Calculated properties

With N12, we obtain for TiBrClI [P21/m] (remark: doubtful: it includes the strain energy of another functional's geometry) a mixing enthalpy with respect to Cmcm TiBr2I and Cmcm TiCl2I of -0.357 meV/atom.
Calculations on Ti2Br3ClI2 [Pm] with N12 (remark: doubtful: it includes the strain energy of another functional's geometry) yield a mixing enthalpy with respect to Cmcm TiBr2I and Cmcm TiCl2I of -2.572 meV/atom.